{"compound": "YSb3Se6", "space_group": "P21/m", "method": "r2SCAN+rVV10", "energy of formation [eV per atom]": -0.72}
{"compound": "H-lanthanum borate", "method": "HSE06+D3", "energy of formation [eV per atom]": -3.26}
{"compound": "PtSe", "space_group": "P42/mmc", "method": "DFT (r2SCAN)", "energy of formation [eV per atom]": -0.38}
{"compound": "KSrCu2Te4", "space_group": "I4mm", "method": "r2SCAN+rVV10", "energy of formation [eV per atom]": -0.78}
{"compound": "Cd4 P3 Rb1", "space_group": "R-3m, rhombohedral", "method": "r2SCAN+rVV10", "energy of formation [eV per atom]": -0.28}
{"compound": "B1 O6 V3", "space_group": "Pnma, orthorhombic", "method": "DFT (r2SCAN)", "energy of formation [eV per atom]": -2.67}
{"compound": "Al1 Au4 Cu5", "space_group": "P-1, triclinic", "method": "DFT (r2SCAN)", "energy of formation [eV per atom]": -0.12}
{"compound": "Ag1 S8 Sc5", "space_group": "F-43m, cubic", "method": "DFT (r2SCAN)", "energy of formation [eV per atom]": -1.95}
{"compound": "S2 Te2 Y3", "space_group": "C2/m, monoclinic", "method": "DFT (r2SCAN)", "energy of formation [eV per atom]": -2.01}
{"compound": "Al1 As3 Sr3", "space_group": "Cmce, orthorhombic", "method": "DFT (r2SCAN)", "energy of formation [eV per atom]": -1.27}
{"compound": "Ba2 Pd1", "space_group": "Pnma, orthorhombic", "method": "r2SCAN+rVV10", "energy of formation [eV per atom]": -0.36}
{"compound": "gallium metaphosphate (GaP3O9)", "space_group": "Cc, monoclinic", "method": "DFT (r2SCAN)", "energy of formation [eV per atom]": -2.28}
{"compound": "Ag1 Cd1 F3", "space_group": "R3c, rhombohedral", "method": "r2SCAN+rVV10", "energy of formation [eV per atom]": -1.93}
{"compound": "Ca1 Si2 Y1", "space_group": "Pmmn, orthorhombic", "method": "r2SCAN+rVV10", "energy of formation [eV per atom]": -0.77}
{"compound": "Cu2 In2 S3 Se1", "space_group": "C2, monoclinic", "method": "r2SCAN+rVV10", "energy of formation [eV per atom]": -0.61}
{"compound": "TlBS2", "space_group": "R-3m", "method": "DFT (r2SCAN)", "energy of formation [eV per atom]": -0.55}